Crystal, Symmetry, Functional, V/N [Å³/atom]
intermetallic LaAg2Zn5, "Immm, No. 71", r²SCAN, 18.8
half-Heusler GdPtSb, -, r²SCAN, 24.3
Ca2PCl, "C2/c, No. 15", r2SCAN+rVV10, 24.7
Rb2PtBrCl3, Amm2, r2SCAN+rVV10, 32.1
intermetallic Y4MgPd5, "P4/mmm, No. 123", r²SCAN, 20.4
thallium cadmium fluoride Tl2CdF8, "C2/m, No. 12", r²SCAN, 15.2
intermetallic Pd4Zn3Al, "I4/mmm, No. 139", r²SCAN, 14.0
sodium protactinium titanium oxide NaPaTiO5, "C2/c, No. 15", r²SCAN, 16.4
Ca6Pd3Cu, P21/m, r²SCAN, 27.3
C14H9Cl2N3O3S, "P-1, No. 2", r2SCAN+rVV10, 11.2
intermetallic AgZn7Ga4, "P-3m1, No. 164", r²SCAN, 15.7
ZrPd2Zn3, P4mm, r²SCAN, 15.5